Computed values

compound; case; method; remark; Maxwellian electron-impact ionization rate coefficient at T_e = 2 eV [m³/s]; Maxwellian electron-impact ionization rate coefficient at T_e = 3 eV [m³/s]; Maxwellian electron-impact ionization rate coefficient at T_e = 5 eV [m³/s]; Maxwellian electron-impact ionization rate coefficient at T_e = 10 eV [m³/s]
gaseous Ru(tBu-dad); name: (1,4-di-tert-butyl-1,4-diazabutadiene)ruthenium; binary-encounter-Bethe (BEB) theory on Hartree-Fock orbitals with an ωB97M-V threshold; "not checked against measurements; its ionization threshold is unsure; Hartree-Fock's electronic state may differ from DFT's; a ground state's spin is unsure"; 2.7e-15; 1.2e-14; 5.8e-14; 2.6e-13